Ti$_2$Ge [P4/nmm] by r²SCAN → ρ$_{ab}$ (phonon-limited, 300 K) 31.60 micro-ohm cm, e-ph resistivity at 300 K (I ∥ c) 106.6 micro-ohm cm, e-ph coupling constant 0.483, average distance an electron travels between collisions at 300 K 3.260 nm